1. Al₄ZrTi₂O₁₂ (space group R3̄): HSE06 heat of formation -3.23 eV per atom
2. HfZrRuCo (space group F4̄3m): PBEsol Debye temperature derived from elastic moduli 325.0 K
3. Ga₂TeS₄ (space group C2/m): HSE06+D3(BJ) (remark: doubtful: it includes the strain energy of another functional's geometry) energy of mixing ΔE_mix (reference states: Ga₂Te₅ and Ga₂S₅, both in space group C2/m) -152.0 meV/atom
4. Pd₅Au₂Cu (space group I4/mmm), neutral Pd-on-Au antisite, 32 atoms per supercell: r2SCAN average outward relaxation of the first-neighbor shell around the defect -0.019 Å, largest displacement magnitude among host-lattice atoms 0.025 Å
5. Hf₂MoPb (space group P4/mmm): MN15-L calculated energy band gap 0.00 eV
6. SmRu₂Ge₂ (space group I4/mmm): r2SCAN+SOC near-Fermi-level density of states (DOS, window half-width ≈ 0.2 eV) 1.100 states/eV per atom, largest single-site spin moment (m_max) 5.224 Bohr magnetons, largest single-atom μ_orb (magnitude) 0.668 Bohr magnetons
7. Ag₂Cu (space group P3̄m1), Pb replacing Ag (site 2 of 3), 1 of 24 replaced: MACE-MPA-0 (machine-learned potential) ΔE_sub 0.54 eV
8. MgAl₂Se₂Te₂ (space group C2): LDA (remark: doubtful) harmonic mean of the directional hole effective masses 0.356 m₀